Computed values

| Crystal | Space group | System | experiment | Theory | Remark | Result |
|---|---|---|---|---|---|---|
| monoclinic HfK2Li2S4 | C2/m, No. 12 | under +1.12% shear between [010] and [001] | - | GAM | doubtful | conduction-band effective mass 0.61 m₀ |
| rhombohedral Cl2FLa | R3m, No. 160 | +0.5% strain applied along the [1-100] axis | - | HSE06+D3 | - | cell volume per atom 24.5 Å^3/atom |
| monoclinic CaGaPd | P21/c, No. 14 | - | - | MACE-MPA-0 (machine-learned potential) | - | VRH shear modulus G 21.78 GPa; polycrystalline Young's modulus (Hill) 56.54 GPa; Poisson's ratio νH in the Hill approximation 0.298; polycrystalline longitudinal sound velocity 3.683 km/s; transverse wave speed cT in a polycrystalline solid 1.976 km/s; elastic Debye temperature θD 236.4 K |
| trigonal Al2B2NP3 | P3m1, No. 156 | uniaxially strained by +1% along [11-20], zero transverse strain | - | r2SCAN | - | average distance from each atom to its closest neighbor 1.950 Å; shortest bond length from B to its first coordination sphere 1.589 Å; first-shell B bond distance (max.) 2.031 Å |
| tetragonal AgCaCoSi2 | I-4m2, No. 119 | lattice fixed to that of CaCoCuSi2 | - | PBEsol | - | net spin moment 0.08 Bohr magnetons per atom |
| orthorhombic AsB2Ga2N3 | Imm2, No. 44 | - | - | rev-vdW-DF2 | - | conduction-band effective mass 0.94 m₀ |
| rhombohedral Co3Sc2Sn2 | R3m, No. 160 | - | - | PET-OMat-S (machine-learned potential) | - | elastic constant C44 66.64 GPa; Poisson's ratio νH in the Hill approximation 0.281; polycrystalline longitudinal sound velocity 5.241 km/s; transverse wave speed cT in a polycrystalline solid 2.894 km/s; elastic Debye temperature θD 375.7 K |
| Cr2N | Pbcn | - | Cr2N (hexagonal, P-31m): Young's modulus = 313.8 GPa | PET-OMat-S (machine-learned potential) | - | VRH shear modulus G 102.9 GPa; polycrystalline Young's modulus (Hill) 271.3 GPa; Poisson's ratio νH in the Hill approximation 0.318; polycrystalline longitudinal sound velocity 7.536 km/s; transverse wave speed cT in a polycrystalline solid 3.891 km/s; elastic Debye temperature θD 610.1 K |
| orthorhombic Al2Cu4GaInS8 | Amm2, No. 38 | - | - | r2SCAN | - | ΔHf -0.82 eV/atom |
| trigonal Al2O6W | P-31m, No. 162 | - | - | RPA@r²SCAN | - | ΔHf -2.80 eV/atom |
| trigonal Co2FePd | P3m1, No. 156 | - | - | HSEsol | - | net spin moment 1.91 Bohr magnetons per atom |
| tetragonal Hf5Ru3 | P4/mmm, No. 123 | - | - | HSE06 | without LO-TO splitting | ω_max(Γ) 215 1/cm |